Calculated properties

Task: estimate the r2SCAN+rVV10 result for the reaction O-Mn(EtCp)* + H2O → O-Mn(OH)* + EtCpH (co-reactant's ligand exchange; following O-H* + Mn(EtCp)2 → O-Mn(EtCp)* + EtCpH; the grafted Mn is bonded to one O and one OH of the surface) on α-cristobalite SiO2(101) with 4.9 single silanols per nm² (1.63 nm² cell).
Answer: Bader charge of the reacting Mn atom at the transition state 1.47 e, Bader charge of the reacting O atom at the transition state -1.22 e and Bader charge of the reacting H atom at the transition state 0.42 e